Calculated properties

Compound	Space group	Theory	Remark	Alloy formation enthalpy from the R3̄m parent compounds CdCN₂ and BaCN₂ [meV atom⁻¹]
Ba₂CdC₃N₆	C2/m	LDA	doubtful: it includes the strain energy of another functional's geometry	22.12